Computed values

PtTe5, (100) slab, t ≈ 10 Å, outermost Te atoms replaced with Se; mTASK; work function: 5.27 eV
TaNi7 (space group P-6m2); DFT-LDA; density of states within about 0.4 eV of the Fermi level: 1.429 states/eV per atom